First-principles data

cubic AlW (Pm-3m) | r2SCAN meta-GGA (remark: the magnetic order is undecided) | net moment: 0.00 μB/atom
Fm-3m PbSe(100) on Imma Zn2SnO4(001) [spinel (100)] | r²SCAN+rVV10 | shortest distance across: 2.38 Å
I4/m Ti5Te4(110) on I-42m Cu2CdGeTe4(110) | r²SCAN+rVV10 with HSE06 band edges (remark: this method failed a lab check: a barrier's change between two metals on one substrate) | electron barrier: -0.0924 eV | hole barrier: 0.618 eV
Fm-3m Ba2MgWO6(100)/Pm-3m SrTiO3(100) junction | r²SCAN+rVV10 with HSE06 band edges | valence offset (film less substrate): -0.495 eV | conduction offset (film less substrate): 0.458 eV